W5Si3 (I4/mcm), 0.2 at.% excess W by RPBE + transition-state theory with r2SCAN vibrations (remark: the same calculation in r2SCAN missed its lab check on diffusion in compounds; leaves out a mechanism that could be faster; a lower path may exist) -> Ea(W, ⊥ c, 300 °C) for net transport, non-tracer 4.72 eV, log10 of the mass-transport (not tracer) diffusion coefficient of W in cm²/s at 100 °C in the basal plane -63.4, log10 of the mass-transport (not tracer) diffusion coefficient of W in cm²/s at 300 °C in the basal plane -41.1, log10 of the mass-transport (not tracer) diffusion coefficient of W in cm²/s at 400 °C in the basal plane -35.0